Calculated properties

According to r²SCAN, V2AuAl (space group P4/mmm) has a formation energy from the elements of -0.4 eV per atom.

According to r²SCAN, GdAuIn (space group P-62m) has a formation energy from the elements of -0.8 eV per atom.

According to r²SCAN+rVV10, CdAl4S7 (space group Pmn21) has a formation energy from the elements of -1.1 eV per atom.

According to r²SCAN+rVV10, TlInAl2Cl8 (space group R-3) has a formation energy from the elements of -1.6 eV per atom.

At the r²SCAN+U level, MnNbVO6 (space group Cm) shows a formation energy from the elements of -2.6 eV per atom.

At the r²SCAN level, NiMn2S4 (space group Fd-3m) shows a formation energy from the elements of -0.8 eV per atom.

According to r²SCAN+rVV10, K2MnHf3S8 (space group R3m) has a formation energy from the elements of -1.7 eV per atom.

According to r²SCAN, SrRu(PO4)2 (space group C2/m) has a formation energy from the elements of -2.3 eV per atom.

According to r²SCAN, NaEr(SO4)2 (space group P21/m) has a formation energy from the elements of -2.3 eV per atom.

At the r²SCAN level, Sc2Rh4GaSn (space group R-3m) shows a formation energy from the elements of -1.0 eV per atom.

According to r²SCAN+rVV10, C20H26CuN4O8 (space group P-1) has a formation energy from the elements of -0.3 eV per atom.

According to r²SCAN+rVV10, Sr17Ta10S42 (space group P1) has a formation energy from the elements of -1.8 eV per atom.